Computed values

We ran HSE06 on r2SCAN geometries on an O atom (bonded to 2 Ga and 1 Zn; 2.58 Å from the defect) at an O vacancy (charge 0; the missing O was bonded to 1 In, 1 Ga and 2 Zn; nearest metals Ga at 1.5 Å, In at 1.9 Å, Zn at 2.2 Å, Zn at 2.5 Å and In at 3.5 Å) in amorphous InGaZnO4 quenched at 270 K/ps (remark: such values missed their lab check; a learned potential made the glass) and found that its NQCC C_Q for ¹⁷O is 6.18 MHz.